## Cd2SnPbPSb3 (#1)
PET-OMat-S (machine-learned potential) results
isotropic shear modulus μ (Hill approximation): 15.97 GPa
Hill Young's modulus EH: 41.91 GPa
highest zone-center phonon frequency of the computed cell: 280.4 cm-1
ΔE_mix vs. C2 Cd2Sn2PSb3 and C2 Cd2Pb2PSb3: 0.415 meV atom⁻¹
Hill-averaged Poisson ratio: 0.312
aggregate compressional wave velocity VP: 3.193 km s⁻¹

## CdIrF6 (#148)
SevenNet-l3i5 (machine-learned potential) results
isotropic shear modulus μ (Hill approximation): 8.17 GPa
Hill Young's modulus EH: 20.93 GPa
elastic modulus C11: 22.99 GPa
elastic modulus C12: 4.82 GPa
elastic modulus C13: 16.81 GPa
elastic modulus C33: 41.07 GPa